Compound  Case  Method  Remark  Result
amorphous HfO2 with 6.7 OH per nm²  reaction Hf(NMe2)4 → HfC8H24N4(H)* (in which the surface's O-H bond parts, with what it took from the surface in brackets; Hf(NMe2)4 = tetrakis(dimethylamido)hafnium) at a full inhibitor layer of pinacolborane (bound by HBpin + H* → BC6H12O2* + H2; 3.3 per nm²), 1.19 nm² cell  r2SCAN+rVV10  not checked against measurements; a higher saddle may lie on the way; one patch of a glass that a learned potential made  ΔE‡ relative to the separated reactants 2.34 eV; energy barrier with respect to the adsorbed state 3.01 eV
bare tungsten(110)  reaction [C4H9S]* + Mo(MeCp)(CO)2(NO) → MeCp* + [C4H9S]Mo(CO)2(NO) (Mo(MeCp)(CO)2(NO) = dicarbonyl(methylcyclopentadienyl)(nitrosyl)molybdenum) at a full inhibitor layer of butanethiol (bound by BuSH → C4H9S* + ½ H2; 6.1 per nm²), less one molecule per cell,, 1.48 nm² supercell  rev-vdW-DF2//r2SCAN+rVV10  not checked against measurements; from a constrained structure, not a true saddle; the reference layer relaxed to a lower form  ΔE‡ relative to the separated reactants 2.81 eV; energy barrier with respect to the adsorbed state 3.36 eV
bare ruthenium(0001)  reaction C3H7O* + H2 → iPrOH + H* at a full inhibitor layer of isopropanol (bound by iPrOH → C3H7O* + ½ H2; 3.8 per nm²), 1.57 nm² supercell  rev-vdW-DF2//r2SCAN+rVV10  r2SCAN+rVV10 missed its lab check on layers' densities and losses; a lower path may exist  ΔE‡ relative to the separated reactants 0.29 eV
bare TiN(100)  reaction Y(MeCp)3 → Y(MeCp)2* + MeCp* (Y(MeCp)3 = tris(methylcyclopentadienyl)yttrium) at a full inhibitor layer of aniline (bound by aniline → C6H6N* + ½ H2; 4.5 per nm²), less one molecule per cell,, 1.78 nm² cell  r2SCAN+rVV10  not checked against measurements; a surface atom is drawn up, over an unknown barrier; from a constrained structure, not a true saddle  ΔE‡ relative to the separated reactants 6.22 eV; energy barrier with respect to the adsorbed state 7.03 eV; increase in TS energy caused by the inhibitor, relative to the uninhibited surface, each at its best site 6.85 eV
a-SiO2 with an OH site density of 4.1 sites/nm²  reaction O-H* + Mo(NMe2)4 → O-Mo(NMe2)3* + HNMe2 (Mo(NMe2)4 = tetrakis(dimethylamido)molybdenum) at a full inhibitor layer of bis(dimethylamino)dimethylsilane (bound by SiMe2(NMe2)2 + H* → SiC4H12N* + C2H7N; 2.1 per nm²), less one molecule per cell,, 1.45 nm² supercell  rev-vdW-DF2//r2SCAN+rVV10  not checked against measurements; one patch of a glass that a learned potential made; the reference layer relaxed to a lower form; the slab has a lower form  ΔE‡ relative to the separated reactants -0.08 eV; energy barrier with respect to the adsorbed state 0.57 eV; adsorbed-product state energy with respect to the isolated reactants -0.80 eV; ΔE_rxn (separated reactants → separated products) -0.49 eV